At the PET-OMat-S (machine-learned potential) level, MnZn6CoN2 (I4/mmm) (remark: doubtful: the cell and its end members may not have kept one structure) shows an energy of mixing from Zn3CoN and MnZn3N in the P4/mmm structure of 4.035 meV/atom.